r²SCAN run on diamond cubic Si (space group Fd-3m), N on Si's site next to Sn on Si's site, charge +1, C3v symmetry, atom: the defect's N, with 3 Si and 1 Sn as neighbours (remark: may depend on the cell's size and k-points) finished: highest single-atom vibrational wavenumber with all other atoms frozen = 469 cm⁻¹, second-highest vibrational wavenumber from the single-atom partial Hessian (all other atoms frozen) = 464 cm⁻¹, ν̃_E (softest axis, all other atoms fixed) = 395 cm⁻¹